Calculated properties

At the r2SCAN level, ZnNi₂CoN (space group P4/mmm) shows a Js of 0.40 T and a degree of spin polarisation at the Fermi energy of -6 %. According to r2SCAN, V₄GePN₂ (space group P6̄m2) has a net magnetic moment μ of 0.00 μB/atom. At the r2SCAN+rVV10 level, Bi₄Au₂Pd (space group C2/m) shows a V/N of 25.7 Å3/atom. At the r2SCAN+U level, Pu₇SiCl₁₂ (space group R3̄) shows a Js of 0.72 T and a degree of spin polarisation at the Fermi energy of 100 %. According to r2SCAN+rVV10, Sn₃Tl₂Te₄ (space group C2/m) has a DOS(EF) (with SOC) of 0.03 per eV per atom. At the r2SCAN+U+rVV10 level, Fe₂HgRbI₈ (space group P1) shows a spin splitting between the valence band edges of 0.09 eV and a fully spin-polarised energy range at the bottom of the conduction band of 1.12 eV. At the r2SCAN level, GaPd₂Sc (space group P6₃/mmc) shows a calculated E_gap of 0.00 eV. At the HSE06 level, RuCaN₃ (space group P2/m) shows a calculated E_gap of 0.00 eV. According to r2SCAN+rVV10, PbCl2-type SnCl₂ has a distance between the nearest tin and chlorine atoms of 2.64 Å. According to r2SCAN, Na2Pd2USe4 (space group C2/m) has a main component Vzz of the EFG tensor at Na of -0.39 ×10²¹ V/m², an EFG asymmetry (Na) of 0.08, an absolute value of the nuclear quadrupole coupling constant of sodium of 0.983 MHz and a position of the highest-frequency peak in the sodium NQR spectrum of 0.492 MHz. At the r2SCAN level, TiMnSi2 (space group Pbam) (remark: metallic, and in good metals electrons carry most of the heat) shows a Pugh ratio (K/G) of 1.29, a speed of longitudinal sound waves of 7.98 km/s, a sound velocity vT (shear mode) of 4.93 km/s, an average sound velocity of 5.44 km/s, a θ_Debye of 685 K and a minimal lattice thermal conductivity (k_min) of 1.8 W/m-K. According to r2SCAN+rVV10, C9H6Cl3NO (space group P21/c) has an E_above_hull of 269 meV per atom, an atomisation energy per atom of 4.92 eV per atom and a crystal density of 1.72 g/cm3.